Computed values

formula	system	functional	remark	result
a free-standing (100) film of 6 cation layers cut from polar orthorhombic (Pca21) HfO2	polar axis c, with 2 × (O added as a peroxide) on each face per 25 Å² cell	HSE06 on r2SCAN+rVV10 geometries	not checked against measurements; the bare film is only metastable	energy change from the bare film (per O added as a peroxide, taking up O2, negative if favorable) 0.554 eV; change in ionisation energy from the bare film (from the bulk band edge, mean of both faces) 1.21 eV
substrate-free Hf0.5Zr0.5O2 film with a thickness of 6 cation layers, cut parallel to the (010) plane of the polar Pca21 crystal	c as the polar axis, Hf layers alternating with Zr layers, each surface carrying 1 adsorbed HCl per 27 Å²	r2SCAN+rVV10	not checked against measurements; the bare film is only metastable	energy change from the bare film (per HCl taken up, negative if favorable) -2.230 eV
a free-standing (100) film of 4 cation layers cut from polar orthorhombic (Pca21) ZrO2	polar axis c, with 2 H2O taken up on each face per 26 Å² cell	r2SCAN on r2SCAN+rVV10 geometries	the same calculation in r2SCAN+rVV10 missed its lab check; the bare film is only metastable	energy change from the bare film (per H2O taken up, negative if favorable) -1.623 eV